We ran r2SCAN+rVV10 on the Co3Cu2Al8 (110) surface (Cmmm) (13.1 Å film) and found that its DOS within ~0.2 eV of EF is 0.403 states/eV per atom. When the FeIrB (100) surface (Fdd2) (8.4 Å film) is calculated with PBEsol, the DOS within ~0.2 eV of EF is 0.641 states/eV per atom, the spin polarization near EF is -41.03 % and the maximum local spin moment is 2.708 Bohr magnetons. When the MgLaRhSi2 (100) surface (I-4m2) (8.2 Å film) is calculated with HSE06, the DOS within ~0.2 eV of EF is 0.499 states/eV per atom. We ran HSE06 on the V4AuCuC2 (11-20) surface (P-6m2) (7.2 Å film) and found that its DOS within ~0.2 eV of EF is 0.539 states/eV per atom. When the (010) surface of Co3PdNi6 (P21/m) (7.0 Å film) is calculated with PBEsol, the DOS within ~0.2 eV of EF is 1.312 states/eV per atom, the spin polarization near EF is -80.43 % and the maximum local spin moment is 1.941 Bohr magnetons. When the NbMo6 (0001) surface (R-3m) (12.7 Å film) is calculated with r2SCAN, the DOS within ~0.2 eV of EF is 0.886 states/eV per atom. We ran SCAN+rVV10 on a sheet of Zr4TaS10 (C2/m) (2 layers) and found that its DOS within ~0.2 eV of EF is 0.274 states/eV per atom. We ran HSE06 on the (110) surface of Ag2In3Bi (Fmm2) (4.9 Å film) and found that its DOS within ~0.2 eV of EF is 0.343 states/eV per atom. We ran r2SCAN on the (11-20) surface of InGeGaTe3 (P3m1) (8.4 Å film) and found that its DOS within ~0.2 eV of EF is 0.210 states/eV per atom. When the Ni2SnSb (100) surface (Pbcm) (7.9 Å film) is calculated with PBEsol, the DOS within ~0.2 eV of EF is 0.683 states/eV per atom. When the YSc2N (11-20) surface (R-3m) (9.7 Å film) is calculated with HSE06, the DOS within ~0.2 eV of EF is 0.650 states/eV per atom. When the Ti2As (001) surface (I4/mmm) (21.1 Å film) is calculated with r2SCAN+rVV10, the DOS within ~0.2 eV of EF is 0.830 states/eV per atom. We ran PBEsol on a (010) film of Mn2Rh3Ge (about 13 Å thick (on the ordered crystal's own axes), with Re for the outermost Mn) (remark: doubtful) and found that its DOS within ~0.2 eV of EF is 0.845 states/eV per atom, its spin polarization near EF is 3.06 % and its maximum local spin moment is 3.729 Bohr magnetons. We ran vdW-DF-cx on the La3Pt4Ge2 (010) surface (C2/m) (8.6 Å film) and found that its DOS within ~0.2 eV of EF is 0.752 states/eV per atom. When LaPtAuGa2 (P4/nmm) is calculated with LDA (remark: doubtful), the DOS within ~0.2 eV of EF is 0.551 states/eV per atom. When a (110) film of Nb4Mo (about 10 Å thick ({310} on the underlying cubic axes), with Ni for the outermost Nb) is calculated with HSEsol, the DOS within ~0.2 eV of EF is 0.668 states/eV per atom. When a (001) film of La3Y2Au3 (about 11 Å thick (on the ordered crystal's own axes)) is calculated with WC, the DOS within ~0.2 eV of EF is 1.483 states/eV per atom. When the Pt2PdNi3 (11-20) surface (P3m1) (6.7 Å film) is calculated with WC, the DOS within ~0.2 eV of EF is 1.681 states/eV per atom, the spin polarization near EF is -59.64 % and the maximum local spin moment is 0.919 Bohr magnetons. We ran PBEsol on the (010) surface of V2TiMoO8 (Immm) (9.8 Å film) and found that its DOS within ~0.2 eV of EF is 0.424 states/eV per atom, its spin polarization near EF is 35.09 % and its maximum local spin moment is 1.362 Bohr magnetons. We ran HSE06 on orthorhombic RuB2 and found that its DOS within ~0.2 eV of EF is 0.113 states/eV per atom. When Rh2AgSn2 (P4/mbm) is calculated with BEEF-vdW, the DOS within ~0.2 eV of EF is 0.387 states/eV per atom. When a (100) film of Rh5Ge3 (about 14 Å thick) is calculated with HSE06, the DOS within ~0.2 eV of EF is 0.419 states/eV per atom. We ran PBEsol on the Mg5TiIr6 (001) surface (Immm) (19.5 Å film) and found that its DOS within ~0.2 eV of EF is 0.527 states/eV per atom. When a (10-11) film of Ba4Au3 (about 9 Å thick, with Sr for the outermost Ba) is calculated with BLYP, the DOS within ~0.2 eV of EF is 0.821 states/eV per atom.